Q: What does DFT (r2SCAN) give for HfZr$_2$Ni$_4$Ge$_2$Si$_2$ [Immm]?
A: The average distance from Hf to its 6 nearest neighbors is 2.720 angstrom.

Task: estimate the hybrid DFT (HSE06) result for ordered Hf$_{1.75}$Ti$_{1.25}$N$_4$ [Pm].
Answer: average distance from Hf to its 6 nearest neighbors 2.199 angstrom and average distance from Ti to its 6 nearest neighbors 2.125 angstrom

Q: What does DFT (r2SCAN) give for Y$_4$Hf$_2$ZrO$_{12}$ [P1]?
A: The average distance from Hf to its 6 nearest neighbors is 2.094 angstrom.

Task: estimate the r2SCAN+D3(BJ) result for Hf$_2$PtS$_2$Se$_4$ [Cm].
Answer: average distance from Hf to its 6 nearest neighbors 2.618 angstrom